w-AlN, C$_{i}$ center, charge state +2; r2SCAN (remark: such values missed their lab check); N 1s binding energy shift relative to defect-free bulk in the initial-state approximation (single atom 1.2 Å from the defect centre): 4.54 eV; initial-state chemical shift of the N 1s binding energy with respect to the defect-free host, averaged over 3 atoms located 2.6 Å from the center of the defect: 0.95 eV; initial-state chemical shift of the N 1s binding energy with respect to the defect-free host, averaged over 6 atoms located 3.2 Å from the center of the defect: 1.11 eV; N 1s binding energy shift relative to defect-free bulk in the initial-state approximation (single atom 4.1 Å from the defect centre): 1.58 eV
wurtzite GaN (P63mc), B on Ga's site next to a vacancy of N, charge +3; r2SCAN (remark: such values missed their lab check); initial-state chemical shift of the N 1s binding energy with respect to the defect-free host, averaged over 3 atoms located 2.0 Å from the center of the defect: 1.53 eV; N 1s binding energy shift relative to defect-free bulk in the initial-state approximation (single atom 3.4 Å from the defect centre): 1.42 eV
β-Si3N4 (P63/m), C on Si's site next to interstitial H, charge -3; r2SCAN (remark: such values missed their lab check); N 1s binding energy shift relative to defect-free bulk in the initial-state approximation (single atom 3.2 Å from the defect centre): -1.60 eV; N 1s binding energy shift relative to defect-free bulk in the initial-state approximation (single atom 3.4 Å from the defect centre): -1.31 eV; initial-state N 1s core-level binding-energy shift relative to the perfect crystal (single atom 4.1 Å from the defect center, lower value of the 2 inequivalent sites at that distance): -2.23 eV; initial-state N 1s core-level shift (CLS, binding-energy scale) from pristine bulk for one atom in the shell 4.1 Å from the defect center, higher in value of the shell's 2 site classes: -2.03 eV
Si2N2O (Cmc21), B on Si's site next to N on O's site, charge +2; r2SCAN (remark: such values missed their lab check; the ground state's spin is unsure); initial-state N 1s core-level binding-energy shift relative to the perfect crystal (single atom 3.5 Å from the defect center, lower value of the 2 inequivalent sites at that distance): 1.93 eV; initial-state N 1s core-level shift (CLS, binding-energy scale) from pristine bulk for one atom in the shell 3.5 Å from the defect center, higher in value of the shell's 2 site classes: 2.01 eV; N 1s binding energy shift relative to defect-free bulk in the initial-state approximation (single atom 3.8 Å from the defect centre): 2.11 eV